With DFT-HSE06, we obtain for interstitial H in amorphous InGaZnO4 (cooled at 3 K/ps) (remark: a learned potential made the glass; not checked against measurements; in r2SCAN it would probably ionise first at some sites) a standard deviation of the easiest single hop's barrier height over sites, for H hopping from metal to metal in charge state -1 of 0.36 eV.
Calculations on H_i in a-In-Ga-Zn-O (In:Ga:Zn = 3:1:2) with HSE06 (relaxed in HSE06) (remark: a learned potential made the glass; not checked against measurements) yield a σ over sites of the lowest single-hop barrier, proton hopping to another O, charge +1 of 0.22 eV.
With HSE06 (relaxed in HSE06), we obtain for interstitial H in amorphous In-Ga oxide (In:Ga = 2:1) (remark: a learned potential made the glass; not checked against measurements; in r2SCAN it would probably ionise first at some sites) a standard deviation of the easiest single hop's barrier height over sites, for H hopping from metal to metal in charge state -1 of 0.32 eV.
With DFT-r2SCAN, we obtain for an O vacancy holding two H in amorphous In-Ga-Zn oxide (In:Ga:Zn = 5:1:6) (remark: a learned potential made the glass; not checked against measurements) a standard deviation of the easiest single hop's barrier height over sites, for H hopping from metal to metal in charge state 0 of 0.46 eV.
Calculations on an O vacancy holding two H in amorphous In-Ga oxide (In:Ga = 1:1) with HISS (remark: a learned potential made the glass; not checked against measurements) yield an RMS deviation from the site average of the lowest one-jump barrier in charge state 0, from two M–H to one M–H and one OH (M = metal) of 0.16 eV and a standard deviation of the easiest single hop's barrier height over sites, for H hopping from metal to metal in charge state 0 of 0.74 eV.
With HISS, we obtain for oxygen vacancy in amorphous In–Zn–O (In:Zn = 1:3) (remark: a learned potential made the glass; not checked against measurements) a σ of the lowest one-hop vacancy barrier over sites, charge +2 of 0.42 eV.
With HSE06 (relaxed in HSE06), we obtain for an O vacancy holding two H in amorphous Ga-Zn oxide (Ga:Zn = 1:5) (remark: a learned potential made the glass; not checked against measurements) a standard deviation of the easiest single hop's barrier height over sites, for H hopping from metal to metal in charge state 0 of 0.43 eV, an RMS deviation from the site average of the lowest one-jump barrier in charge state 0, from two M–H to one M–H and one OH (M = metal) of 0.42 eV and a site-to-site standard deviation of the minimum single-hop activation energy for 2 M–H → H2 (q = 0) of 0.45 eV.
Calculations on oxygen vacancy in amorphous Ga–Zn–O (Ga:Zn = 1:2) with DFT-HSE06 (remark: a learned potential made the glass; not checked against measurements) yield a σ of the lowest one-hop vacancy barrier over sites, charge +2 of 0.32 eV.
Calculations on two H sitting in one O vacancy of amorphous Ga-Zn oxide having Ga:Zn = 5:1 with HISS (remark: a learned potential made the glass; not checked against measurements) yield a standard deviation of the easiest single hop's barrier height over sites, for H hopping from metal to metal in charge state 0 of 0.30 eV, an RMS deviation from the site average of the lowest one-jump barrier in charge state 0, from two M–H to one M–H and one OH (M = metal) of 0.32 eV and a site-to-site standard deviation of the minimum single-hop activation energy for 2 M–H → H2 (q = 0) of 0.28 eV.
With DFT-r2SCAN, we obtain for an O vacancy holding one H in amorphous In-Ga-Zn oxide (In:Ga:Zn = 2:1:3) (remark: a learned potential made the glass; not checked against measurements; in r2SCAN it would probably ionise first at some sites) a standard deviation of the easiest single hop's barrier height over sites, for H hopping from metal to metal in charge state +1 of 0.77 eV and a standard deviation over sites of the lowest single-hop barrier, charge +1, from H on metal to a hydroxyl of 0.30 eV.
Calculations on H_i in a-In-Ga-Zn-O (In:Ga:Zn = 1:3:6) with DFT-HSE06 (remark: a learned potential made the glass; not checked against measurements; in r2SCAN it would probably ionise first at some sites) yield a standard deviation of the easiest single hop's barrier height over sites, for H hopping from metal to metal in charge state -1 of 0.39 eV.
Calculations on oxygen vacancy in amorphous In–Zn–O (In:Zn = 5:1) with DD-PBE0 (remark: a learned potential made the glass; not checked against measurements) yield a σ of the lowest one-hop vacancy barrier over sites, charge +2 of 0.28 eV.
Calculations on an O vacancy holding two H in amorphous In-Ga-Zn oxide (In:Ga:Zn = 5:1:3) with DFT-HSE06 (remark: a learned potential made the glass; not checked against measurements) yield a standard deviation of the easiest single hop's barrier height over sites, for H hopping from metal to metal in charge state 0 of 0.61 eV.
With DD-PBE0, we obtain for interstitial H in amorphous In-Zn oxide (In:Zn = 2:1) (remark: a learned potential made the glass; not checked against measurements; in r2SCAN it would probably ionise first at some sites; a larger cell would probably lower r2SCAN's barrier at some sites) a standard deviation of the easiest single hop's barrier height over sites, for H hopping from metal to metal in charge state -1 of 0.43 eV.
With HISS, we obtain for oxygen vacancy in 1:3:2 amorphous In-Ga-Zn oxide (In:Ga:Zn cation ratio) (remark: a learned potential made the glass; not checked against measurements) a σ of the lowest one-hop vacancy barrier over sites, charge +2 of 0.38 eV.
With DFT-r2SCAN, we obtain for H_i in a-In-Ga-Zn-O (In:Ga:Zn = 2:3:1) (remark: a learned potential made the glass; not checked against measurements; in r2SCAN it would probably ionise first at some sites) a standard deviation of the easiest single hop's barrier height over sites, for H hopping from metal to metal in charge state -1 of 0.39 eV.